{"formula": "bare Si0.5Ge0.5(100), with buckled dimers (p(2×2))", "case": "reaction SiHCl3 → SiHCl2* + Cl*, 1.22 nm² cell", "xc": "r2SCAN+rVV10", "remark": "one random arrangement of the alloy", "Si–Ge bond length of the newly formed bond in the product [Å]": 2.36, "Cl–Si bond length of the newly formed bond in the product [Å]": 2.08}